First-principles data

## dissociation of adsorbed CH₃CH(CH₃)OH into CH₃CH(CH₂)OH* and H* on Ru(0001) bearing 2.9 trimethylenemethane per nm², 1.02 nm² cell, tmm: trimethylenemethane
harmonic transition-state theory on RPBE//rev-vdW-DF2 results
remark: may be too fast, as any rise to the separated fragments isn't counted
log10 of the reaction probability per collision from the gas (300 °C, if the layer doesn't block it): -29.5

## the reaction BH3* → BH2* + H* on Mo(321) precovered with 10.8 F per nm², 1.11 nm² cell
harmonic transition-state theory on rev-vdW-DF2 results
remark: this method missed its lab check on clean surfaces' barriers; any barrier to entering the layer is left out
log10 of the reaction probability per collision from the gas (300 °C, if the layer doesn't block it): 0.0